First-principles data

Within DFT-PBEsol, the band of the Si-O stretch of O bonded to Hf and Si (mixed with the Hf-O stretch of O bonded to Hf and Si; one mode per cell) at the reacting site before the step O-HfCl3* + glycol → O-HfCl2(OCH2CH2OH)* + HCl (earlier: HfCl4 binds at O-H and loses Cl as HCl) on α-cristobalite SiO2(101) with 4.9 single silanols per nm² (1.6 nm² cell) is found to have a mean internuclear distance r of the bonds taking part in the stretch of 1.629 Å.
Within rev-vdW-DF2, the band of the antisymmetric W-F stretch of F bonded to W (the higher in wavenumber of 2 such; 2 modes per cell) at the reacting site after the step O-WF5* + H2O → O-WF4(OH)* + HF (earlier: WF6 binds at O-H and loses F as HF) on InGaZnO4 (amorphous, surface OH: 6.9 nm⁻²) (1.2 nm² cell) (remark: one small patch, and a learned potential made the glass; the product may have lower forms) is found to have a mean internuclear distance r of the bonds taking part in the stretch of 1.925 Å.